With PET-OMat-S (machine-learned potential), we obtain for MgMnAu₂ in Fm3̄m, no. 225 (remark: without LO-TO splitting) a highest phonon wavenumber at q = 0 (without LO–TO splitting) of 240 cm^-1.